At the PBEsol ΔSCF on r2SCAN+rVV10 geometries level, a surface Co atom (bonded to H and 9 Co; level with the adsorbate-free surface's top heavy atom; one of 4 alike) beside reacted H2Se (split into Se (on Co) and 2 × H (on Co)) on bare Co(0001) surface (1.19 nm⁻² coverage) (remark: its lab check passed, but had no case like this; its calibration, in a metal, may not carry over; other products may be lower; about the mean of a spin-split line) shows a binding energy of the Co 2p3/2 photoemission line (zero at the Fermi level, calibrated using one measured line) of 778.20 eV.